compound & case & functional & remark & thermodynamic energy threshold E_thr at 0 K [eV] \\
\hline
gas-phase DI process e⁻ + AlCl(SH) → 2e⁻ + AlCl⁺ + SH & - & B2GP-PLYP-D3(BJ)//ωB97X-D3(BJ) & not checked against measurements & 11.15 \\
ion-pair process e⁻ + Ru(CO)(PH3) → [Ru(PH3)]⁻ + [CO]⁺ + e⁻ (gas phase) & - & r2SCAN-D4//ωB97X-D3(BJ) & not checked against measurements; a ground state's spin is unsure & 15.51 \\
the gas-phase dissociative ionization e⁻ + SiF(NH2)2 → Si(NH2)2 + F⁺ + 2 e⁻ & - & B2GP-PLYP-D3(BJ)//ωB97X-D3(BJ) & not checked against measurements & 21.93 \\
the gas-phase dissociative ionization e⁻ + C2F5 → CF3⁺ + CF2 + 2 e⁻ & parent molecule: pentafluoroethyl radical & B2GP-PLYP-D3(BJ)//ωB97X-D3(BJ) & not checked against measurements & 11.49 \\
gas-phase dissociative electron attachment e⁻ + Ge(hmds) → Ge + hmds⁻ & hmds: bis(trimethylsilyl)amido & ωB97M-V//ωB97X-D3(BJ) & not checked against measurements; an atom's spin-orbit lowering may be too small & 1.13 \\
the gas-phase ion-pair formation e⁻ + VI3 → VI2⁺ + I⁻ + e⁻ & - & B2GP-PLYP-D3(BJ)//ωB97X-D3(BJ) & not checked against measurements; an electronic state is unsure; spin-contaminated & 7.94 \\
the gas-phase dissociative ionization e⁻ + FeCl(CO)2 → Fe(CO)2 + Cl⁺ + 2 e⁻ & - & PBE0-D3(BJ)//ωB97X-D3(BJ) & not checked against measurements; the double hybrid and the other functionals disagree; a ground state's spin is unsure & 17.20 \\
gas-phase dissociative electron attachment e⁻ + Me-amd → CH3NC(CH3)NCH2⁻ + H & parent molecule: the neutral radical of the N,N'-dimethylacetamidinato ligand & ωB97M-V//ωB97X-D3(BJ) & not checked against measurements & 1.61 \\
the gas-phase dissociative electron attachment e⁻ + TiCl2(NH3) → TiCl(NH3)⁻ + Cl & - & CCSD(T)//ωB97X-D3(BJ) & not checked against measurements & 4.55 \\
process SeBr(g) + e⁻ → Se(g) + Br⁺(g) + 2e⁻ & - & PBE0-D3(BJ)//ωB97X-D3(BJ) & not checked against measurements & 14.20 \\
electron-attachment-induced CO loss from gas-phase MnBr(CO)5 giving MnBr(CO)4⁻ & - & ωB97M-V//ωB97X-D3(BJ) & not checked against measurements & -1.05 \\
gas-phase dissociative electron attachment e⁻ + HfEt → Hf + C2H5⁻ & - & CCSD(T)//ωB97X-D3(BJ) & not checked against measurements; an atom's spin-orbit lowering may be too small & 2.97 \\